| Compound | Case | Functional | Normalized kinetic energy distribution (KED) weight in the mode for a neighboring N atom 1.76 Å away from the defect's Si | Kinetic energy distribution (KED) fraction for the more strongly contributing of 2 N atoms located 1.80 Å from the defect Be | Mode kinetic energy fraction on the defect Be | Proportion of the vibrational mode's kinetic energy carried by an N neighbour 1.80 Å away from the Be of the defect (lesser share of 2 such neighbours) | Normalized kinetic energy distribution (KED) weight in the mode for a neighboring N atom 1.77 Å away from the defect's Be | Normalized kinetic energy distribution (KED) weight in the mode for a neighboring N atom 1.79 Å away from the defect's Si |
|---|---|---|---|---|---|---|---|---|
| wurtzite GaN | Be–Si complex (Be_{Ga}–Si_{Ga}), charge 0, Cs symmetry, local vibrational mode: the 4th highest of 9, in a phonon gap | r²SCAN | 0.18 | 0.13 | 0.12 | 0.11 | 0.07 | 0.07 |